First-principles data

According to PBEsol (partly with r2SCAN force constants) + T-matrix and Boltzmann transport, O on As's site in zinc-blende AlAs [F-43m] (charge +1, O relaxed off the site, no free-carrier scattering, 1e20 defects/cm³) (remark: the same calculation in r2SCAN missed its lab check on dopants that give free carriers) has an average mass-only phonon-defect scattering rate at 0.5 THz of 0.012 ns⁻¹, an average mass-only phonon-defect scattering rate at 1 THz of 0.20 ns⁻¹, an average mass-only phonon-defect scattering rate at 1.5 THz of 1.1 ns⁻¹, an average mass-only phonon-defect scattering rate at 2 THz of 4.3 ns⁻¹, an average mass-only phonon-defect scattering rate at 3 THz of 35 ns⁻¹ and an average mass-only phonon-defect scattering rate at 4 THz of 83 ns⁻¹.

At the HSE06 on r2SCAN geometries level, an O atom (bonded to 1 In, 1 Ga and 1 Zn at 1.80 to 2.10 Å) in amorphous indium gallium zinc oxide with an atomic ratio of In:Ga:Zn = 2:1:1 (non-defective cell, melt-quench realization 1) (remark: such values missed their lab check; a learned potential made the glass) shows a ¹⁷O quadrupole coupling C_Q (eQV_zz/h) of 4.61 MHz.

At the r2SCAN-D4//ωB97X-D3(BJ) level, the gas-phase dissociative ionization e⁻ + BiPh → Bi⁺ + Ph + 2 e⁻ (remark: not checked against measurements; an atom's spin-orbit lowering may be too small) shows a thermochemical threshold at 0 K of 9.62 eV.

At the harmonic transition-state theory on r2SCAN+rVV10//rev-vdW-DF2 level, the process MoO(NH)Cl$_3$(a) → MoO(HCl)NCl$_2$(a) on a β-Mo$_2$N(001) slab terminated by Mo/N (remark: the same calculation in rev-vdW-DF2 missed its lab check on barriers; no saddle was found on the path) shows a log10 k$_{fwd}$ (s⁻¹) at 200 °C of -1.2, a log10 k$_{fwd}$ (s⁻¹) at 300 °C of 1.6 and a log10 k$_{fwd}$ (s⁻¹) at 400 °C of 3.6.

According to B2GP-PLYP-D3(BJ)//ωB97X-D3(BJ), dissociative electron attachment to gas-phase PH$_2$(SiH$_3$) yielding H⁻ and PH(SiH$_3$) (remark: not checked against measurements) has a thermochemical threshold at 0 K of 2.86 eV.

At the RPBE on r2SCAN geometries level, Ru on Zr's site in amorphous Ni50Zr50 (mean over sites) (remark: the same calculation in r2SCAN missed its lab check; a learned potential made the glass; only 1 site gave a value; sites were chosen for an easy hop of the host's atom) shows an excess activation energy of vacancy-mediated hopping over Zr's own (hop barrier difference less vacancy binding) of 0.90 eV.

At the HSE06+rVV10 on r2SCAN+rVV10 geometries level, one Na adatom on freestanding monolayer h-BN with a single V_B, in-plane lattice expanded by 4% biaxially (remark: the same calculation in r2SCAN+rVV10 missed its lab check) shows a maximum binding energy over all sites, relative to the free atom (positive = bound) of 3.86 eV, a transition-state energy relative to the isolated atom, for passage through the sheet of -1.58 eV, a most favorable site energy, adatom on the perfect sheet as reference of -3.72 eV and a transition-state energy for passing through the sheet, relative to an adatom on the pristine sheet of -1.44 eV.

According to rev-vdW-DF2, the reaction TaH3(Cp)* → TaH3* + (Cp)* on Si-terminated TaSi2(10-12) (remark: a much lower path may exist; DFT didn't follow the whole path) has a tantalum-carbon distance in the activated complex (bond being broken) of 2.94 Å, an imaginary frequency of the transition state (magnitude, rigid slab) of 86 cm⁻¹, a transition-state net Bader charge of the adsorbate of -0.84 e and a ZPE correction to the forward barrier of -0.08 eV.